Simulation summary

Crystal & Space group & System & Theory & Remark & Result \\
\hline
trigonal CaSnTeO6 & P312 & uniaxial [1-100] strain of +3% & r2SCAN meta-GGA & - & theoretical smallest direct gap 3.548 eV \\
MgCd2Hg2S5 & C2/m & - & PET-OMAD-S (machine-learned potential) & without LO-TO splitting & ω_max(Γ) 260 1/cm \\